Cr$_3$WMo$_2$N$_6$ (space group Cm, #8) | PBEsol | cell length a 11.79 Å | unit-cell edge length b 2.763 Å | length of lattice vector c 7.237 Å | ρ$_{calc}$ 9.525 g/cm^3 | mean nearest-neighbour distance 2.041 Å | lattice angle β of the conventional cell 114.5 deg
AgIn (space group P4/mmm, #123) | PBE | cell volume per atom 21.1 Å³/atom